crystal; space group; case; theory; remark; result
C; Fd-3m; Be on C's site next to N on C's site, charge -1, atom: Be with 3 C at 1.64 Å and 1 N at 1.65 Å, part of the defect; HSE06 ΔSCF on r2SCAN geometries; "such values missed their lab check, which had only other elements; one k-point can split like atoms by about 0.3 eV"; ΔE_B(Be 1s) relative to Be_C (q = -2) 2.02 eV
gallium(III) nitride (GaN); -; Be substituting for Ga paired with a N-site vacancy, charge 0, atom: Be with 3 N at 1.70 Å, part of the defect; HSE06 ΔSCF on r2SCAN geometries; such values missed their lab check, which had only other elements; ΔE_B(Be 1s) relative to Be_Ga (q = -1) 0.73 eV